Calculated properties

We ran PBEsol+D3(BJ) on a (100) surface slab of ordered Hg0.5Zn0.5Se (~11 Å thick ({10-10} of the parent hexagonal lattice), outermost Se replaced by S) and found that its ionization energy is 5.53 eV.